Crystal & Symmetry & System & Functional & Remark & Result \\
\hline
Fe3Ge & Fm-3m & In substituting for Fe (next to 4 Fe and 4 Ge), 8.33% In & r2SCAN & - & density of states within about 0.4 eV of the Fermi level 0.638 states/eV per atom; spin polarisation near the Fermi level -41.01 %; net spin moment of the cell 25.89 μB; largest spin moment on one atom 2.687 μB \\
Au₅Ag₂Cu & No. 139 & - & PET-OMAD-S (machine-learned potential) & - & shear modulus (Hill average) 32.70 GPa; Young's modulus (Hill average) 91.21 GPa; elastic constant C11 173.3 GPa; elastic constant C12 135.0 GPa; elastic constant C13 126.6 GPa; elastic constant C33 174.7 GPa \\
Cs₃Bi₂Cl₉ & No. 150 & Pb-for-Bi substitution (PbBi), site fraction 1/4 & r2SCAN & - & net spin moment of the cell 1 μB; largest spin moment on one atom 0.202 μB \\
HfNb2Sn & P21/m & (010) surface, 7.2 Å film & HSE06 & doubtful: it includes the strain energy of another functional's geometry & surface energy 2.17 J/m² \\
SrMg2Ag4 & I4/mmm & (100) surface, 7.2 Å film & BLYP & doubtful: it includes the strain energy of another functional's geometry & surface energy 0.54 J/m² \\
Sr₂InSbO₆ & No. 12 & P-for-O substitution (PO) (3-fold site), site fraction 1/18 & r2SCAN & - & net spin moment of the cell 1 μB; largest spin moment on one atom 0.482 μB \\
ZrMo₃S₅Te₃ & No. 156 & neutral S self-interstitial (Sᵢ), 36-atom supercell, referenced to the pure elements & r²SCAN+D3(BJ) & doubtful: the cells may differ in a second way, such as a distortion that only some of them made, so their differences needn't come from the stated change & formation energy -0.04 eV \\
Ti3Ru & Immm & (010) surface, 13.3 Å film & PBEsol & - & surface energy 2.26 J/m² \\
HfTi₂C₂N & No. 156 & neutral C vacancy (VC) (next to 6 Ti), 54-atom supercell, referenced to the pure elements & rev-vdW-DF2 & doubtful: it includes the strain energy of another functional's geometry & formation energy 1.31 eV \\
Sr₄Zn₂AlSi₅ & No. 187 & - & r2SCAN & - & density of states within about 0.4 eV of the Fermi level 0.354 states/eV per atom \\
Ag5F6 & C2/m & (010) surface, 14.6 Å film & r2SCAN & - & density of states within about 0.2 eV of the Fermi level 0.509 states/eV per atom \\
ZrCoGe & No. 129 & - & vdW-DF2 & - & formation energy -0.49 eV per atom \\
TiPtAu(100) surface & No. 129 & thickness t = 10.1 Å & TM & - & work function 4.36 eV \\
Zn₄B₆O₁₃ & No. 217 & Ga-for-Zn substitution (GaZn), site fraction 1/8 & SCAN+rVV10 & - & net spin moment of the cell 1 μB; largest spin moment on one atom 0.334 μB \\
Ti₃Ta₂NbRu₆ & No. 107 & - & r²SCAN+SOC & - & density of states within about 0.4 eV of the Fermi level 1.024 states/eV per atom \\
sinoite (Si₂N₂O) & - & - & HSE06 & - & theoretical widest gap near the Fermi level 6.642 eV; theoretical gap between filled and empty levels 6.642 eV \\
FeCo₃Si₂ & No. 12 & - & PBEsol & - & net magnetic moment 0.69 μB per atom \\
InAl₄P₂As₃ & No. 119 & Cd-for-In substitution (CdIn), site fraction 1/5 & r²SCAN+rVV10 & - & substitution energy 1.12 eV \\
HfTi₃Zr₄O₄ & No. 156 & - & r2SCAN & - & density 7.148 g/cm³; mean distance to the nearest neighbour 2.228 Å; lattice constant a 6.294 Å; lattice constant c 5.085 Å; mean distance from Hf to its 3 nearest neighbours 2.248 Å; mean distance from Ti to its 3 nearest neighbours 2.186 Å \\
BiGaO₃ & No. 26 & - & PBEsol & without LO-TO splitting & highest zone-center phonon frequency 665 cm⁻¹ \\
high-pressure δ-V₂O₅ & - & N-for-O substitution (N_{O}) (site 1 of 3), dopant: N, 5% & HSE06 & - & lattice constant a 11.87 Å; lattice constant b 4.667 Å; lattice constant c 5.382 Å; mean distance from the doped site to its 2 nearest neighbours 1.863 Å; change in volume per atom 1.239 % \\
PtCu2 & P-3m1 & (10-10) surface, 6.9 Å film & r²SCAN+D3(BJ)-ATM+SOC & - & work function 4.99 eV \\
ScPdCuSn & No. 216 & Al-for-Sn substitution (AlSn), site fraction 1/8 & r²SCAN+rVV10 & - & density of states within about 0.4 eV of the Fermi level 0.364 states/eV per atom \\
Hf₂NbGa & - & (110)-oriented film, ~7 Å thick, outermost Ga replaced by In & r2SCAN & - & work function 4.59 eV \\
Bi2Te3 & - & Cl substituting for Te (site 2 of 3) in a sheet, 1 in 18 & r2SCAN & doubtful & work function 4.09 eV \\
Na₂TaNbSe₃Te & No. 8 & - & AM05 & doubtful: it includes the strain energy of another functional's geometry & formation energy -0.88 eV per atom \\
Al₂MoO₆(100) surface & No. 136 & thickness t = 6.7 Å & HSE12s & - & electron affinity 6.44 eV \\
SrAgO₂ & No. 123 & - & HSEsol & - & density of states within about 0.4 eV of the Fermi level 0.125 states/eV per atom \\
Cu₂CdSnSe₂Te₂ & No. 42 & - & PBEsol & - & volume 26.7 Å³ per atom \\
Ti₂TaNi₂Al₅(101) surface & No. 127 & thickness t = 3.6 Å & r2SCAN & - & ionization potential 4.07 eV \\
HPb₂PF₁₀ & No. 2 & Ge-for-Pb substitution (GePb), site fraction 1/4 & HSE06 & - & theoretical widest gap near the Fermi level 6.190 eV; theoretical gap between filled and empty levels 6.190 eV \\
MgSc₄In₃ & No. 51 & neutral In-on-Sc antisite (InSc) (site 2 of 2), 32-atom supercell, referenced to the pure elements & PBEsol & - & formation energy 0.66 eV \\